- PtSSe (P3m1): rev-vdW-DF2 (remark: doubtful: the average over energy may be far from the value at the Fermi level itself, and can even change the other way) density of states N(E) averaged over approximately EF ± 0.4 eV 0.200 states/eV per atom
- ScAgSn (P31m), neutral Sc vacancy, 27-atom cell: DFT-LDA density of states N(E) averaged over approximately EF ± 0.4 eV 0.426 states/eV per atom
- Ta2WReS8 (Pmm2), neutral S vacancy (next to 2 Ta and 1 W), 24-atom cell: PBE+D3(BJ) density of states N(E) averaged over approximately EF ± 0.4 eV 0.188 states/eV per atom
- ordered W0.8Mo0.2N (P-6m2): DFT (PBEsol) density of states N(E) averaged over approximately EF ± 0.4 eV 0.517 states/eV per atom
- Rh3Bi2S2 (C2/m): vdW-DF density of states N(E) averaged over approximately EF ± 0.4 eV 0.575 states/eV per atom
- NbW3S8 (P-6m2): DFT-LDA (remark: doubtful) density of states N(E) averaged over approximately EF ± 0.4 eV 0.187 states/eV per atom
- Li2PdAl (F-43m), neutral Al vacancy, 64-atom cell: DFT (PBE) density of states N(E) averaged over approximately EF ± 0.4 eV 0.371 states/eV per atom
- Pb3SiC2, sheet: DFT (PBE) density of states N(E) averaged over approximately EF ± 0.4 eV 0.309 states/eV per atom
- TiMoN2 (P-6): DFT (PBE) density of states N(E) averaged over approximately EF ± 0.4 eV 0.182 states/eV per atom
- ordered Al0.75In0.25P0.25As0.5Sb0.25 (Amm2), neutral antisite In on the Al sublattice (next to 2 As, 2 P and 2 Sb), 32-atom cell: r²SCAN+D4 density of states N(E) averaged over approximately EF ± 0.4 eV 0.343 states/eV per atom
- VMo3Te8 (Pm), P substitutional on Te (site 4 of 8), 1 in 16: r2SCAN meta-GGA density of states N(E) averaged over approximately EF ± 0.4 eV 0.386 states/eV per atom
- ordered Hf0.625Zr0.375Si (C2): PW91 density of states N(E) averaged over approximately EF ± 0.4 eV 0.325 states/eV per atom
- B2 TiRu (Pm-3m), neutral O interstitial, 32-atom cell: DFT (PBE) density of states N(E) averaged over approximately EF ± 0.4 eV 0.344 states/eV per atom
- TaTiZnSi (Fmmm): DFT (PBEsol) density of states N(E) averaged over approximately EF ± 0.4 eV 0.559 states/eV per atom
- MgSc7 (P-6m2): r²SCAN+rVV10 (remark: doubtful) density of states N(E) averaged over approximately EF ± 0.4 eV 1.668 states/eV per atom
- ordered Hf0.5Ti0.5C (R-3m), neutral Hf vacancy, 28-atom cell: DFT (PBEsol) density of states N(E) averaged over approximately EF ± 0.4 eV 0.288 states/eV per atom
- Ti5Se4 (I4/m), neutral C at an interstitial site, 27-atom cell: r2SCAN meta-GGA density of states N(E) averaged over approximately EF ± 0.4 eV 0.633 states/eV per atom
- CsSrGa4H4 (P2/m), neutral H vacancy (site 2 of 2), 40-atom cell: r2SCAN meta-GGA density of states N(E) averaged over approximately EF ± 0.4 eV 0.161 states/eV per atom
- IrO2 (P42/mnm), neutral Ir vacancy, 24-atom cell: RPBE density of states N(E) averaged over approximately EF ± 0.4 eV 0.543 states/eV per atom
- TiCrC2 (R-3m), neutral Ti vacancy, 28-atom cell: DFT (PBEsol) density of states N(E) averaged over approximately EF ± 0.4 eV 0.490 states/eV per atom, M_tot per cell 0.003 Bohr magnetons, largest local magnetic moment (spin contribution) 0.003 Bohr magnetons
- Cu4SO3, free-standing 2D crystal: DFT (PBE) (remark: doubtful: the average over energy may be far from the value at the Fermi level itself, and can even change the other way) density of states N(E) averaged over approximately EF ± 0.4 eV 0.443 states/eV per atom
- W2GeSi3 (Pm): DFT-LDA density of states N(E) averaged over approximately EF ± 0.4 eV 0.157 states/eV per atom
- ordered Sn0.5Ge0.25Si0.25 (P3m1), B substitutional on Si (next to 1 Ge and 3 Sn), 1 in 8: DFT (PBEsol) density of states N(E) averaged over approximately EF ± 0.4 eV 0.135 states/eV per atom
- Li3Ag3Sn2 (Pmmm), Zn substitutional on Ag (site 1 of 3), 16.7% Zn: DFT (PBEsol) density of states N(E) averaged over approximately EF ± 0.4 eV 0.310 states/eV per atom